## monoclinic CoGe (100), 11.4 Å film
r2SCAN results
remark: doubtful: it includes the strain energy of another functional's geometry
surface energy per unit area: 1.84 J m⁻²

## Mg3RuC4 (100) [Immm], 5.1 Å film
PBEsol results
average nearest-neighbor distance ⟨d_NN⟩: 1.786 Å
vertical distance between the film's topmost and bottommost nuclei: 3.610 Å
separation of the closest pair of atoms: 1.297 Å

## Ga2Al3P2As3 (010) [Cm], 7.9 Å film
PET-OMat-S (machine-learned potential) results
surface energy per unit area: 0.70 J m⁻²

## ZrGeO4, (001) slab, about 11 Å thick, with S for the outermost O
PBE results
average nearest-neighbor distance ⟨d_NN⟩: 1.935 Å
out-of-plane distance between the outermost atoms: 11.22 Å
separation between a replacement atom and the closest atom in the rest of the thin film: 2.199 Å

## IrAl3 [Pm-3m], Mn substituting for Ir, 1 in 8
PBEsol results
energy of substitution: 1.71 eV

## AgCuSnSe3 [Cm]
PBEsol results
remark: doubtful
DOS near E_F (about ±0.2 eV): 0.092 states/eV per atom

## BiSbSTe2 [R3m], nanosheet, 2 layers
PBE+D3(BJ) results
cleavage energy E_cl: 0.53 J m⁻²

## In2Mn2O7 [Fd-3m], neutral Mn vacancy (V_Mn), 44-atom cell
revTPSS results
total magnetic moment per cell: 17 Bohr magnetons
max. atomic spin moment m_s: 2.885 Bohr magnetons

## SnGe4SeTe4 [Cm], neutral Ge vacancy (V_Ge) (site 4 of 4), 30-atom cell, from the pure elements
LDA results
remark: doubtful: it includes the strain energy of another functional's geometry
formation enthalpy: 0.76 eV

## FeSb2 (001) [Pnnm], 5.0 Å film
PET-OMat-S (machine-learned potential) results
surface energy per unit area: 0.78 J m⁻²

## low cristobalite (SiO2), (001) surface, 7.0 Å film
PBE results
ionization potential (IP): 7.80 eV
experiment: SiO2 (amorphous): ionisation energy 9.4 eV

## SnSi3C4 [R3m]
PBE results
transverse wave speed c_T in a polycrystalline solid: 5.710 km s⁻¹
elastic-constant Debye temperature T_D: 821.0 K